Simulation summary

Compound & Symmetry & Method & Reflectivity (450 nm) [%] & Reflectivity (550 nm) [%] & Reflectivity (633 nm) [%] & Reflectivity (650 nm) [%] \\
\hline
HfGa4Al & P21/m & r2SCAN & 68 & 68 & 67 & 67 \\
BiAu2Pd3 & #164 & r2SCAN & 54 & 56 & 53 & 53 \\